crystal, functional, height of Mo above the clean surface's top atoms [Å], displacement of Mo from the lattice site [Å], distance from Mo to the nearest Si [Å], distance from Mo to the nearest Ta [Å], Bader charge of Mo [e], largest displacement of a host atom [Å]
"Mo-substituted TaSi2(10-12) (Si-terminated, one Si → Mo, site depth 0.4 Å)", rev-vdW-DF2, -0.15, 0.31, 2.55, 2.64, -0.08, 0.39